Computed values

With HSE06, we obtain for LaPdZnGe2 (#119) a density of states within about 0.2 eV of the Fermi energy of 0.187 states/eV per atom.
Calculations on ZrTaNb (#156) with TASK yield a density of states within about 0.2 eV of the Fermi energy of 1.193 states/eV per atom and a mean Fermi speed of 3.277 10⁵ m/s.
Calculations on CaNi2B2 (C2/c) with PBEsol yield a density of states within about 0.2 eV of the Fermi energy of 0.260 states/eV per atom, a Hill-averaged shear modulus GH of 69.98 GPa, a Hill Young's modulus EH of 180.7 GPa, a ν (Hill average) of 0.291, a longitudinal wave speed cL in a polycrystal of 6.902 km s⁻¹ and a transverse elastic wave velocity in the polycrystal of 3.745 km s⁻¹.
Calculations on body-centered tetragonal indium metal with PBEsol yield a density of states within about 0.2 eV of the Fermi energy of 0.419 states/eV per atom and a mean Fermi speed of 15.87 10⁵ m/s.
With HSE06, we obtain for Ti3MoC4 (#166) a density of states within about 0.2 eV of the Fermi energy of 0.185 states/eV per atom, a Hill-averaged shear modulus GH of 223.7 GPa, a Hill Young's modulus EH of 538.6 GPa, a c11 of 605.1 GPa, a c12 of 142.2 GPa and a c13 of 163.0 GPa.
Calculations on ScTiCu4SiAl (#123) with AM05 yield a density of states within about 0.2 eV of the Fermi energy of 0.352 states/eV per atom.
Calculations on PdPt2As2 (#166) with r2SCAN yield a density of states within about 0.2 eV of the Fermi energy of 0.395 states/eV per atom.
Calculations on Cu2Te2S (#12) with r2SCAN yield a density of states within about 0.2 eV of the Fermi energy of 0.419 states/eV per atom.
With AM05, we obtain for LiRuGa2 (#225) a density of states within about 0.2 eV of the Fermi energy of 0.412 states/eV per atom and a mean Fermi speed of 7.141 10⁵ m/s.
With vdW-DF3-opt1, we obtain for Cu3InSb (#187) a density of states within about 0.2 eV of the Fermi energy of 0.404 states/eV per atom.
With r2SCAN+rVV10, we obtain for YZn2Ge (#123) a density of states within about 0.2 eV of the Fermi energy of 0.264 states/eV per atom and a mean Fermi speed of 9.718 10⁵ m/s.
Calculations on CSi3 (#187) with GFN1-xTB (tight binding) yield a density of states within about 0.2 eV of the Fermi energy of 0.094 states/eV per atom.